First-principles data

We ran r2SCAN with HSE06 band edges on H in an interstitial position (H_i) in half-Heusler yttrium palladium bismuthide (in the growth regime where the defect forms most readily) and found that its E_form at the VBM (q = +1) is 1.70 eV, its E_form at the VBM (q = 0) is 1.54 eV and its E_form at the VBM (q = -1) is 1.55 eV.